Compound & Case & Functional & O–Hf bond length at the defect [Å] & net μ_spin [μB] \\
\hline
bixbyite Y2O3 & Hf substitutional on Y next to interstitial O, C1 geometry, q = -2 & r²SCAN & 2.066 & 1 \\